First-principles data

Calculations on a single Ru adatom on Cu(111) with 0.25 ML Sn substituted into the top layer with transition-state theory on RPBE with r2SCAN+rVV10's prefactor (remark: not checked against measurements; functionals disagree on its spin; the added element's arrangement is assumed; the prefactor is assumed, and may be tenfold off) yield a rate per path of exchange with a surface atom (25 °C) of 0.0086 s⁻¹, a rate per path of exchange with a surface atom (100 °C) of 6.9 s⁻¹, a rate per path of exchange with a surface atom (250 °C) of 14000 s⁻¹ and a rate per path of exchange with a surface atom (400 °C) of 950000 s⁻¹.